Sn_In-O_i in cubic indium(III) oxide (most stable configuration of each charge state) was studied in HSE06 (remark: not checked against measurements), where its transition level ε(+1/−1) measured from the VBM equals 2.07 eV, its pressure coefficient of the energy separation from the VBM up to the (+1/-1) level equals -3 meV/GPa and its pressure coefficient of the depth of the (+1/-1) charge transition level below the conduction band edge equals 40 meV/GPa.
Within r2SCAN, the 14 non-hydroxyl O atoms (those within 4 Å of the defect) at interstitial H (charge -1; as a hydroxyl; nearest metals In at 2.6 Å, In at 2.7 Å, In at 2.7 Å, In at 3.0 Å and In at 3.1 Å) in a-In-Zn-O (cation ratio In:Zn = 5:1) (remark: not checked against measurements; a learned potential made the glass; it may ionize in a larger cell; metals trap two of the electrons, and in HSE06 such forms are almost never as stable as charge +1; includes a lasting rearrangement of the glass; without the cell's charged background, about 0.2 eV higher per unit of positive charge) is found to have a mean O 1s ΔBE (initial state, same atoms, defective minus defect-free) of -0.02 eV.
Within r2SCAN+rVV10, an O dangling bond (backed by two Al) near the interface of amorphous Al2O3 on monolayer MoS2 (1.6 Å into the amorphous Al2O3 from interface 1, total charge 0, reaction: O-H + H′2 → O-H′ + HH′) (remark: one path at one site in one model; an end point may not be fully relaxed; more than one step, with one saddle converged; not checked against measurements) is found to have an energy at the top of the reaction barrier, taking the isolated uncharged passivated site plus H2 in vacuum as zero of 1.39 eV.
Within r2SCAN, the Cl_i defect in zinc-blende gallium(III) arsenide (F-43m, No. 216) (charge state +1) (remark: rough, as an atom is too loosely held to be harmonic) is found to have a k_stretch(Cl–As) for the nearest As of 9.0 eV/Å², a k_stretch(Cl–Ga) for the nearest Ga of 5.9 eV/Å², a Cl–As stretching force constant for the 2nd nearest As atom of 2.6 eV/Å² and a bond-stretching force constant between chlorine and each of its 2nd to 3rd closest gallium atoms of 1.2 eV/Å².
A C atom (in C4F4; bonded to 2 F and C, and to O of the surface) of reacted hexafluorobutadiene (split into C4F4 (on Hf and O) and 2 × F (on Hf)) on bare, unpassivated (001) surface of the monoclinic polymorph of HfO2 (at a coverage of 0.95/nm²) was studied in PBEsol ΔSCF on r2SCAN+rVV10 geometries (remark: not checked against measurements; the surface is metastable, as it has a lower form; other products may be lower; less sure, as electrons probably drifted into a level that the hole pulls down), where its chemical shift ΔEb of the carbon 1s binding energy relative to carbon bonded to 2 fluorine atoms and to carbon in C4F6 vapour equals 0.34 eV.
a 2-atom Ir cluster on bare C54-TiSi2(001) (lowest-energy isomer located, incl. any surface reaction) was studied in PBEsol (remark: the same calculation in r2SCAN+rVV10 missed its lab check; it reacts with the surface, and a lower structure may well be missing; the thin slab distorts; the surface is metastable, as it has a lower form), where its energy per atom relative to the bulk metal equals -1.48 eV.
a 4-atom Bi cluster on Si(111), with one CH3 on each top Si atom (lowest flat-lying form) was studied in r2SCAN+rVV10, where its closest Bi···Bi contact within the cluster equals 2.93 angstrom, its shortest distance to a surface H atom equals 3.28 angstrom, its sum of the Bader charges of the cluster atoms equals 0.07 e, its net spin magnetization of the cluster by Hirshfeld partitioning equals 0.0 Bohr magnetons and its cluster–support adhesion energy, E_adh (gas-phase cluster fixed in the adsorbed geometry as reference, positive for binding) equals 0.51 eV.
The band of the symmetric Si-C stretch of CH3 bonded to Si (mixed with the Al-O stretch of O bonded to Al and Si; one mode per cell) at the reacting site after the step O-H* + SiMe3(NMe2) → O-SiMe3* + HNMe2 on Al2O3 (amorphous, surface OH: 7.2 nm⁻²) (cell area 1.1 nm²) was studied in r2SCAN+rVV10 (remark: such values missed their lab check in r2SCAN+rVV10; one small patch, and a learned potential made the glass; the product may have lower forms), where its harmonic frequency equals 653 cm-1 and its harmonic wavenumber with deuterium substituted for hydrogen equals 583 cm-1.
Within r2SCAN+rVV10, a Si dangling bond (backed by two O and one Si) near the interface of SiO2 on Si(110) (1.4 Å into the amorphous SiO2 from interface 1, total charge 0, reaction: Si• + H2 → Si-H + H) (remark: one path at one site in one model; the same calculation in HSE06 missed its lab check) is found to have a reaction energy for infinitely separated reactants and products of 0.81 eV.
Within rev-vdW-DF2, an ordered monolayer of the carboxylic acid C5H10O2 (R-COOH → RCOO* + H*, R = butyl, H* on a surface anion) on bare tetragonal SrTiO3(001), TiO2-ended (4.95 molecules per nm², 3 per cell) (remark: not checked against measurements) is found to have an average reaction energy per adsorbate (uncoated surface and gas as reference, negative = favourable) of -1.98 eV and an area-normalized reaction energy with respect to the uncoated substrate and the vapor (negative values favorable) of -9.8 eV/nm².
The B_Ge defect in hexagonal germania was studied in r2SCAN, where its off-centre displacement of the B atom at charge 0 equals 0.57 angstrom.
SiHCl3* → SiHCl2* + Cl* on Si-terminated NbSi2(10-12) with 9.1 Cl nm⁻² preadsorbed (surface cell area 1.53 nm²) was studied in r2SCAN+rVV10//rev-vdW-DF2 (remark: the same calculation in rev-vdW-DF2 missed its lab check on clean surfaces' barriers; the layer has a lower arrangement that the search missed; the surface itself rearranges; counts from the reactant's rearranged layer; the top may be too high, as its layer is in a higher form than the reactant's; the search may have missed a lower arrangement of the layer; may include a further rebuilding of the surface), where its energy of the activated complex relative to the reactant in the gas phase equals 1.85 eV.
Within PBEsol, the band of the torsion of OH bonded to Ga (one mode per cell) at the reacting site before the step O-H* + WF6 → O-WF5* + HF on amorphous InGaZnO4 with 6.9 OH per nm² (1.2 nm² cell) (remark: not checked against measurements; one small patch, and a learned potential made the glass) is found to have an absolute IR intensity A per cell (E-field perpendicular to the surface) of 0.2 km/mol.
Within LDA, a bilayer of GaSe-type Ga2SSe (Se-Ga-Ga-S from the bottom) on HfS2 in AbC AccA stacking (atomic planes listed from the bottom, A/B/C for anions, layers strained to share one in-plane unit cell) (remark: not checked against measurements) is found to have a van der Waals gap (distance between facing atomic planes) of 2.955 angstrom, an electrostatic potential jump from the vacuum below to the vacuum above of -124.5 mV, an interlayer shear mode frequency in the rigid-layer approximation of 16.0 cm-1 and a rigid-layer compressional mode frequency of 32.1 cm-1.
An ordered monolayer of the sulfonic acid C6H6O3S (R-SO3H → RSO3* + ½ H2, R = phenyl) on bare Pt(111) (5 molecules per nm², 2 per cell) was studied in rev-vdW-DF2 (remark: this kind of calculation missed its lab check; such tilts were far too large; includes a rearrangement of the surface), where its avg. tail tilt vs. surface normal equals 1 degrees.
Within ωB97M-V/SMD//B3LYP-D4, the first reaction intermediate formed when the OH⁻ ion cleaves the Si-O bond of SiF3-OSiH3 (a model cluster for SiO2) in aqueous solution (4 further explicit waters, etchant at 1 mol/L, associative path; at this point: adduct) is found to have a Wiberg bond index (WBI) for the Si-O bond to the departing group of 0.67, an IAO partial charge of the central Si of 1.99 e and an intrinsic atomic orbital (IAO) charge of the departing oxygen of -1.03 e.